Relaxed structures from a DFT study of an Al vacancy near the interface of pseudomorphic Al0.5Ga0.5N on GaN(0001)

They can include metastable forms and reference structures, such as a clean host or a free molecule. Learned potentials proposed many of the starting structures, and made any amorphous part.

A periodic cell (Al79Ga240N320, net moment 3 μB), relaxed in HSE06:
639
Lattice="12.7344 11.0283 0 -12.7344 11.0283 0 0 0 25.6158" pbc="T T T"
N 0.001 1.839 0.727
N -4.779 4.594 0.682
N -1.591 4.596 0.727
N 1.588 4.594 0.683
N 4.776 4.595 0.728
N -6.37 7.351 0.683
N -3.183 7.353 0.727
N -0.004 7.351 0.684
N 3.183 7.354 0.728
N 6.364 7.351 0.668
N -11.141 10.11 0.728
N -7.962 10.107 0.683
N -4.775 10.11 0.728
N -1.596 10.108 0.683
N 1.591 10.111 0.729
N 4.771 10.109 0.682
N 7.96 10.111 0.726
N 11.14 10.109 0.683
N -9.554 12.864 0.683
N -6.366 12.866 0.729
N -3.187 12.864 0.683
N 0 12.868 0.727
N 3.18 12.866 0.683
N 6.368 12.868 0.727
N 9.548 12.866 0.683
N -4.778 15.621 0.682
N -1.591 15.625 0.727
N 1.588 15.623 0.683
N 4.776 15.625 0.727
N -3.182 18.382 0.726
N -0.003 18.38 0.683
N 3.185 18.381 0.727
Ga -3.19 3.674 1.335
Ga 0.004 3.679 1.349
Ga 3.177 3.673 1.336
Ga -4.782 6.43 1.336
Ga -1.588 6.436 1.349
Ga 1.585 6.43 1.336
Ga 4.781 6.437 1.343
Ga -9.547 9.193 1.349
Ga -6.373 9.187 1.336
Ga -3.18 9.193 1.349
Ga -0.007 9.188 1.337
Ga 3.187 9.194 1.348
Ga 6.361 9.185 1.329
Ga 9.555 9.194 1.347
Ga -11.139 11.95 1.349
Ga -7.965 11.944 1.336
Ga -4.771 11.949 1.35
Ga -1.598 11.944 1.336
Ga 4.769 11.945 1.335
Ga 11.137 11.945 1.336
Ga 1.595 11.951 1.35
Ga 7.963 11.951 1.348
Ga -6.363 14.707 1.348
Ga -3.19 14.701 1.335
Ga 0.004 14.708 1.349
Ga 3.177 14.702 1.336
Ga 6.371 14.708 1.349
Ga -4.784 17.46 1.329
Ga -1.588 17.465 1.349
Ga 1.586 17.459 1.336
Ga 4.779 17.464 1.349
Ga -0.006 20.216 1.336
N -3.187 3.675 3.296
N 0.001 3.677 3.305
N 3.18 3.675 3.296
N -4.778 6.432 3.296
N -1.591 6.434 3.305
N 1.589 6.432 3.296
N 4.777 6.435 3.3
N -9.55 9.191 3.305
N -6.37 9.189 3.296
N -3.183 9.191 3.305
N -0.003 9.189 3.297
N 3.184 9.192 3.304
N 6.364 9.189 3.292
N 9.552 9.192 3.303
N -11.142 11.948 3.305
N -7.962 11.946 3.297
N -4.775 11.948 3.305
N -1.595 11.946 3.297
N 1.592 11.949 3.305
N 4.772 11.947 3.296
N 7.96 11.949 3.304
N 11.14 11.947 3.296
N -6.366 14.705 3.304
N -3.186 14.703 3.296
N 0.001 14.706 3.304
N 3.181 14.704 3.296
N 6.368 14.706 3.304
N -4.779 17.461 3.292
N -1.591 17.463 3.304
N 1.589 17.461 3.296
N 4.776 17.463 3.304
N -0.003 20.218 3.296
Ga -0.002 1.838 3.932
Ga -4.776 4.596 3.935
Ga -1.594 4.595 3.932
Ga 1.592 4.596 3.935
Ga 4.774 4.595 3.93
Ga -6.367 7.353 3.935
Ga -3.186 7.352 3.932
Ga 0 7.353 3.935
Ga 3.182 7.352 3.93
Ga 6.367 7.353 3.933
Ga -11.145 10.109 3.932
Ga -7.959 10.11 3.935
Ga -4.778 10.109 3.932
Ga -1.592 10.11 3.935
Ga 1.59 10.109 3.931
Ga 4.776 10.11 3.933
Ga 7.956 10.108 3.929
Ga 11.142 10.11 3.935
Ga -9.551 12.867 3.935
Ga -6.369 12.866 3.931
Ga -3.184 12.867 3.935
Ga -0.002 12.866 3.932
Ga 3.184 12.867 3.935
Ga 6.365 12.866 3.931
Ga 9.55 12.867 3.935
Ga -4.776 15.625 3.933
Ga -1.594 15.623 3.931
Ga 1.592 15.624 3.935
Ga 4.773 15.623 3.932
Ga -3.187 18.38 3.929
Ga 0 18.381 3.935
Ga 3.182 18.38 3.932
N -0.001 1.838 5.891
N -4.776 4.595 5.893
N -1.593 4.595 5.891
N 1.591 4.595 5.893
N 4.774 4.595 5.89
N -6.368 7.352 5.893
N -3.185 7.352 5.891
N -0.001 7.352 5.893
N 3.182 7.352 5.89
N 6.366 7.353 5.891
N -11.144 10.109 5.891
N -7.96 10.109 5.893
N -4.777 10.109 5.891
N -1.593 10.11 5.893
N 1.59 10.109 5.891
N 4.775 10.11 5.891
N 7.957 10.109 5.889
N 11.142 10.11 5.892
N -9.552 12.867 5.893
N -6.369 12.866 5.891
N -3.184 12.867 5.893
N -0.002 12.866 5.891
N 3.183 12.867 5.893
N 6.366 12.866 5.891
N 9.55 12.867 5.893
N -4.776 15.624 5.891
N -1.593 15.623 5.891
N 1.591 15.624 5.893
N 4.774 15.623 5.891
N -3.185 18.38 5.889
N -0.001 18.381 5.893
N 3.182 18.38 5.891
Ga -3.184 3.676 6.525
Ga -0.002 3.676 6.525
Ga 3.183 3.676 6.524
Ga -4.776 6.433 6.526
Ga -1.593 6.433 6.525
Ga 1.591 6.434 6.524
Ga 4.774 6.433 6.524
Ga -9.552 9.19 6.525
Ga -6.368 9.19 6.526
Ga -3.185 9.19 6.525
Ga -0.001 9.191 6.525
Ga 3.182 9.19 6.524
Ga 6.366 9.191 6.524
Ga 9.549 9.19 6.524
Ga -11.144 11.947 6.525
Ga -7.96 11.947 6.525
Ga -4.777 11.947 6.525
Ga -1.593 11.948 6.525
Ga 1.59 11.947 6.525
Ga 4.775 11.948 6.524
Ga 7.957 11.947 6.524
Ga 11.142 11.948 6.525
Ga -6.369 14.704 6.524
Ga -3.185 14.705 6.524
Ga -0.002 14.704 6.525
Ga 3.183 14.705 6.525
Ga 6.366 14.704 6.525
Ga -4.776 17.462 6.524
Ga -1.594 17.461 6.524
Ga 1.591 17.462 6.525
Ga 4.774 17.461 6.525
Ga -0.001 20.219 6.525
N -3.185 3.677 8.483
N -0.002 3.676 8.485
N 3.183 3.676 8.482
N -4.776 6.433 8.483
N -1.593 6.433 8.485
N 1.591 6.434 8.482
N 4.774 6.433 8.484
N -9.552 9.19 8.485
N -6.368 9.19 8.483
N -3.185 9.19 8.485
N -0.001 9.19 8.482
N 3.182 9.19 8.484
N 6.366 9.191 8.481
N 9.549 9.19 8.484
N -11.144 11.947 8.485
N -7.96 11.947 8.482
N -4.777 11.947 8.484
N -1.593 11.947 8.482
N 1.59 11.948 8.484
N 4.774 11.948 8.482
N 7.958 11.947 8.484
N 11.142 11.948 8.482
N -6.369 14.704 8.484
N -3.185 14.704 8.482
N -0.001 14.704 8.484
N 3.183 14.705 8.483
N 6.366 14.705 8.485
N -4.776 17.462 8.481
N -1.593 17.461 8.484
N 1.591 17.461 8.482
N 4.774 17.461 8.485
N -0.001 20.219 8.482
Ga -0.002 1.838 9.118
Ga -4.776 4.596 9.116
Ga -1.594 4.595 9.118
Ga 1.592 4.596 9.115
Ga 4.773 4.595 9.117
Ga -6.367 7.353 9.116
Ga -3.186 7.351 9.118
Ga 0 7.353 9.115
Ga 3.181 7.351 9.117
Ga 6.367 7.353 9.114
Ga -11.145 10.109 9.118
Ga -7.959 10.11 9.116
Ga -4.778 10.108 9.118
Ga -1.592 10.11 9.116
Ga 1.589 10.109 9.117
Ga 4.775 10.11 9.114
Ga 7.957 10.109 9.117
Ga 11.143 10.11 9.114
Ga -9.551 12.867 9.115
Ga -6.37 12.865 9.117
Ga -3.184 12.867 9.115
Ga -0.003 12.866 9.118
Ga 3.183 12.867 9.115
Ga 6.365 12.866 9.117
Ga 9.551 12.867 9.115
Ga -4.775 15.624 9.114
Ga -1.594 15.623 9.117
Ga 1.591 15.624 9.116
Ga 4.773 15.623 9.118
Ga -3.186 18.38 9.117
Ga 0 18.381 9.115
Ga 3.181 18.38 9.118
N -0.003 1.837 11.078
N -4.775 4.596 11.073
N -1.595 4.594 11.078
N 1.593 4.596 11.072
N 4.771 4.594 11.077
N -6.366 7.353 11.073
N -3.187 7.35 11.079
N 0.001 7.354 11.072
N 3.18 7.351 11.077
N 6.368 7.354 11.072
N -11.146 10.108 11.078
N -7.958 10.11 11.073
N -4.779 10.107 11.078
N -1.591 10.11 11.073
N 1.587 10.109 11.076
N 4.776 10.111 11.071
N 7.955 10.109 11.077
N 11.145 10.111 11.071
N -9.55 12.867 11.072
N -6.371 12.864 11.076
N -3.183 12.867 11.072
N -0.004 12.865 11.078
N 3.184 12.868 11.072
N 6.363 12.866 11.077
N 9.552 12.868 11.072
N -4.774 15.625 11.071
N -1.595 15.622 11.077
N 1.592 15.625 11.073
N 4.772 15.622 11.079
N -3.187 18.379 11.077
N 0.001 18.382 11.072
N 3.18 18.379 11.078
Ga -3.187 3.675 11.716
Ga 0.001 3.678 11.705
Ga 3.179 3.674 11.714
Ga -4.779 6.432 11.716
Ga -1.591 6.434 11.705
Ga 1.588 6.431 11.714
Ga 4.776 6.434 11.704
Ga -9.55 9.191 11.705
Ga -6.371 9.188 11.716
Ga -3.183 9.191 11.705
Ga -0.004 9.189 11.715
Ga 3.183 9.192 11.701
Ga 6.364 9.19 11.713
Ga 9.553 9.192 11.7
Ga -11.142 11.948 11.705
Ga -7.962 11.946 11.715
Ga -4.775 11.948 11.704
Ga -1.596 11.946 11.715
Ga 1.592 11.949 11.704
Ga 4.772 11.947 11.714
Ga 7.96 11.95 11.703
Ga 11.14 11.947 11.715
Ga -6.366 14.704 11.701
Ga -3.186 14.702 11.714
Ga 0 14.705 11.705
Ga 3.18 14.703 11.716
Ga 6.368 14.705 11.705
Ga -4.778 17.46 11.713
Ga -1.59 17.462 11.703
Ga 1.588 17.46 11.715
Ga 4.776 17.462 11.705
Ga -0.003 20.217 11.715
N -3.214 3.66 13.683
N 0.031 3.695 13.66
N 3.152 3.658 13.681
N -4.807 6.416 13.683
N 1.56 6.416 13.681
N -1.562 6.451 13.659
N 4.806 6.452 13.66
N -9.521 9.208 13.659
N -6.398 9.172 13.683
N -3.154 9.208 13.659
N -0.031 9.173 13.683
N 3.211 9.21 13.653
N 6.337 9.174 13.682
N 9.584 9.21 13.653
N -7.99 11.929 13.683
N -1.623 11.929 13.683
N 4.744 11.932 13.681
N 11.113 11.931 13.682
N -11.112 11.965 13.659
N -4.746 11.964 13.659
N 1.621 11.966 13.659
N 7.989 11.968 13.657
N -6.337 14.719 13.653
N -3.214 14.686 13.681
N 0.029 14.723 13.66
N 3.152 14.688 13.683
N 6.397 14.722 13.66
N -4.806 17.444 13.682
N 1.561 17.444 13.683
N -1.56 17.479 13.657
N 4.805 17.479 13.659
N -0.03 20.202 13.682
Ga 0.003 1.841 14.278
Al -4.777 4.594 14.265
Ga -1.589 4.597 14.278
Al 1.591 4.596 14.266
Ga 4.778 4.593 14.272
Al -6.369 7.351 14.264
Ga -3.182 7.353 14.277
Al -0.002 7.352 14.264
Ga 3.182 7.357 14.272
Al 6.367 7.353 14.258
Ga -11.14 10.111 14.277
Al -7.961 10.108 14.264
Ga -4.774 10.11 14.277
Al -1.594 10.108 14.264
Ga 1.592 10.112 14.277
Al 4.77 10.111 14.259
Ga 7.965 10.114 14.271
Al 11.143 10.111 14.263
Al -9.552 12.866 14.264
Ga -6.365 12.867 14.277
Al -3.186 12.865 14.264
Ga 0.001 12.868 14.278
Al 3.18 12.867 14.264
Ga 6.368 12.868 14.278
Al 9.55 12.867 14.264
Al -4.778 15.619 14.259
Ga -1.591 15.625 14.278
Al 1.589 15.623 14.264
Ga 4.777 15.625 14.278
Ga -3.178 18.385 14.271
Al -0.001 18.38 14.263
Ga 3.186 18.382 14.277
N 0.03 1.857 16.236
N -4.808 4.576 16.161
N -1.562 4.613 16.236
N 1.563 4.579 16.163
N 4.808 4.608 16.226
N -6.4 7.333 16.161
N -0.033 7.334 16.16
N 6.339 7.337 16.166
N -3.156 7.368 16.236
N 3.21 7.376 16.226
N -11.113 10.126 16.235
N -7.992 10.089 16.16
N -4.748 10.124 16.236
N -1.626 10.09 16.16
N 1.617 10.128 16.236
N 4.736 10.092 16.151
N 7.995 10.128 16.225
N 11.114 10.094 16.16
N -9.583 12.848 16.16
N -3.218 12.845 16.16
N 3.148 12.849 16.16
N 9.52 12.85 16.16
N -6.339 12.88 16.236
N 0.026 12.884 16.236
N 6.394 12.881 16.238
N -4.811 15.599 16.151
N -1.567 15.641 16.237
N 1.557 15.606 16.161
N 4.803 15.639 16.236
N -3.151 18.404 16.225
N -0.032 18.363 16.159
N 3.212 18.397 16.236
Ga -3.192 3.672 16.804
Al 0.007 3.682 16.801
Ga 3.178 3.672 16.808
Ga -4.785 6.427 16.804
Al -1.587 6.437 16.8
Ga 1.585 6.431 16.808
Al 4.784 6.439 16.78
Al -9.545 9.193 16.8
Ga -6.377 9.184 16.804
Al -3.18 9.192 16.8
Ga -0.011 9.185 16.804
Al 3.186 9.196 16.798
Ga 6.359 9.183 16.785
Al 9.559 9.196 16.794
Ga -7.969 11.94 16.804
Al -4.771 11.948 16.8
Ga -1.603 11.941 16.804
Ga 4.762 11.942 16.805
Ga 11.135 11.945 16.804
Al -11.137 11.951 16.8
Al 1.594 11.953 16.8
Al 7.966 11.951 16.799
Al -6.362 14.705 16.798
Ga -3.196 14.697 16.805
Al 0.002 14.709 16.801
Ga 3.172 14.701 16.804
Al 6.371 14.707 16.801
Ga -4.787 17.46 16.785
Al -1.587 17.467 16.799
Ga 1.582 17.457 16.804
Al 4.78 17.464 16.8
Ga -0.008 20.214 16.803
N 4.609 6.338 18.642
N 0.034 3.697 18.696
N -1.564 6.455 18.695
N -9.516 9.208 18.695
N -3.152 9.208 18.695
N 3.203 9.218 18.697
N 9.597 9.218 18.692
N 6.334 9.446 18.693
N -11.111 11.962 18.695
N -4.742 11.959 18.696
N 1.62 11.972 18.696
N 8.004 11.989 18.694
N -6.334 14.708 18.697
N 0.033 14.725 18.696
N 6.4 14.727 18.696
N -4.573 17.307 18.694
N -1.535 17.482 18.694
N 4.81 17.481 18.695
N 3.144 3.64 18.766
N -3.213 3.666 18.764
N -4.809 6.415 18.764
N 1.541 6.418 18.766
N -6.4 9.169 18.764
N -0.037 9.172 18.764
N -7.993 11.922 18.765
N -1.621 11.921 18.764
N 11.114 11.934 18.765
N 4.726 11.955 18.765
N -3.203 14.659 18.765
N 3.147 14.696 18.764
N 1.566 17.446 18.764
N -0.028 20.201 18.764
Ga 0.012 1.846 19.334
Al -4.782 4.593 19.333
Ga -1.582 4.604 19.334
Al 1.588 4.593 19.332
Al -6.374 7.347 19.333
Ga -3.18 7.356 19.334
Al -0.017 7.35 19.334
Ga -11.132 10.112 19.334
Al -7.965 10.101 19.334
Ga -4.769 10.108 19.335
Al -1.601 10.102 19.334
Ga 1.585 10.12 19.336
Ga 8.008 10.137 19.35
Al 11.148 10.114 19.334
Al -3.185 12.845 19.335
Al -9.56 12.853 19.334
Ga -6.362 12.856 19.336
Ga 0.003 12.873 19.334
Al 3.165 12.879 19.335
Ga 6.374 12.873 19.332
Al 9.553 12.876 19.334
Ga -1.585 15.628 19.333
Al 1.583 15.625 19.333
Ga 4.783 15.63 19.334
Ga -3.137 18.411 19.35
Al 0.007 18.38 19.334
Ga 3.195 18.385 19.334
Ga 4.788 4.568 19.355
Ga 3.166 7.378 19.355
Al 4.719 10.14 19.354
Al -4.779 15.561 19.354
N -4.811 4.576 21.226
N 1.555 4.575 21.227
N -6.403 7.331 21.226
N -0.042 7.333 21.228
N -7.995 10.086 21.227
N -1.63 10.087 21.227
N 4.726 10.099 21.235
N 11.11 10.091 21.227
N -9.588 12.84 21.228
N -3.219 12.839 21.228
N 3.142 12.852 21.228
N 9.519 12.851 21.227
N -4.81 15.587 21.235
N 1.554 15.606 21.227
N -0.031 18.362 21.227
N 0.031 1.856 21.296
N -1.561 4.615 21.296
N 4.801 4.598 21.305
N -3.156 7.369 21.297
N 3.198 7.374 21.305
N -11.112 10.125 21.297
N -4.747 10.124 21.297
N 1.617 10.129 21.298
N 8 10.137 21.3
N -6.338 12.879 21.298
N 0.027 12.885 21.297
N 6.396 12.885 21.295
N -1.563 15.641 21.296
N 4.804 15.642 21.296
N -3.141 18.404 21.3
N 3.215 18.398 21.296
N 6.332 7.333 21.417
Ga 6.357 9.21 21.845
Ga -4.764 17.444 21.845
Ga -3.193 3.674 21.866
Al 0.004 3.679 21.866
Ga 3.166 3.661 21.868
Ga -4.787 6.427 21.865
Al -1.591 6.437 21.867
Ga 1.57 6.426 21.868
Al 4.75 6.419 21.858
Al -9.546 9.192 21.867
Ga -6.379 9.183 21.865
Al -3.181 9.192 21.867
Ga -0.014 9.184 21.867
Al 3.181 9.196 21.877
Al 9.56 9.197 21.874
Al -11.139 11.948 21.867
Ga -7.971 11.938 21.867
Al -4.771 11.946 21.868
Ga -1.602 11.938 21.867
Ga 11.134 11.944 21.866
Al 1.593 11.953 21.868
Ga 4.76 11.953 21.869
Al 7.967 11.96 21.868
Al -6.365 14.701 21.877
Ga -3.188 14.69 21.869
Al 0.004 14.708 21.866
Ga 3.171 14.703 21.866
Al 6.371 14.709 21.865
Al -1.579 17.464 21.868
Ga 1.584 17.457 21.866
Al 4.78 17.464 21.866
Ga -0.009 20.213 21.866
N -3.218 3.658 23.824
N 0.033 3.696 23.762
N 3.145 3.653 23.826
N -4.811 6.414 23.824
N 1.552 6.413 23.826
N 4.798 6.447 23.762
N -1.559 6.454 23.762
N -9.516 9.21 23.762
N -6.402 9.17 23.824
N -3.15 9.21 23.762
N -0.036 9.171 23.825
N 3.215 9.212 23.768
N 6.332 9.182 23.82
N 9.587 9.212 23.765
N -7.994 11.926 23.825
N -1.626 11.926 23.825
N 4.739 11.933 23.825
N 11.108 11.929 23.824
N -11.109 11.966 23.762
N -4.741 11.966 23.763
N 1.625 11.969 23.763
N 7.994 11.972 23.762
N -6.333 14.722 23.768
N -3.216 14.681 23.826
N 0.035 14.725 23.761
N 3.148 14.687 23.824
N 6.401 14.726 23.761
N -4.801 17.437 23.82
N 1.558 17.443 23.825
N -1.554 17.481 23.762
N 4.81 17.482 23.762
N -0.034 20.199 23.825
Ga 0.005 1.841 24.391
Al -4.78 4.594 24.399
Ga -1.587 4.599 24.391
Al 1.585 4.592 24.401
Ga 4.777 4.594 24.392
Al -6.372 7.35 24.399
Ga -3.18 7.355 24.391
Al -0.007 7.35 24.401
Ga 3.183 7.355 24.392
Al 6.362 7.35 24.375
Ga -11.138 10.112 24.391
Al -7.964 10.106 24.4
Ga -4.771 10.111 24.391
Al -1.597 10.107 24.401
Ga 1.594 10.114 24.393
Al 4.77 10.111 24.399
Ga 7.964 10.115 24.39
Al 11.139 10.108 24.401
Al -9.556 12.862 24.401
Ga -6.363 12.866 24.393
Al -3.188 12.862 24.401
Ga 0.004 12.87 24.391
Al 3.177 12.867 24.4
Ga 6.372 12.871 24.391
Al 9.547 12.866 24.4
Al -4.778 15.619 24.399
Ga -1.586 15.626 24.392
Al 1.587 15.622 24.4
Ga 4.78 15.627 24.39
Ga -3.177 18.383 24.39
Al -0.003 18.379 24.4
Ga 3.189 18.383 24.391
